Task: estimate the PBEsol result for a single Ag atom adsorbed at an A-type, square-microfaceted step of Pd(111).
Answer: distance to the nearest Pd atom at the step's foot 2.70 Å, Bader charge at the foot of the step 0.15 e and Hirshfeld spin moment, absolute value, at the step's foot 0.00 μB